Calculated properties

compound & system & method & remark & Zr 3d core-level shift relative to the perfect crystal [eV] & initial-state term of ΔEB(Zr 3d) (defective minus perfect crystal) [eV] & screening contribution to the Zr 3d binding-energy shift with respect to the pristine crystal [eV] \\
\hline
baddeleyite (ZrO2) & vacancy–Al complex (V_O–Al_Zr), charge -1, on the O site with 4 Zr at 2.15 to 2.27 Å, atom: Zr with 6 O at 2.07 to 2.30 Å, 2.1 Å from the defect & r²SCAN ΔSCF & such values missed their lab check, which had only other elements & -1.27 & -0.69 & -0.58 \\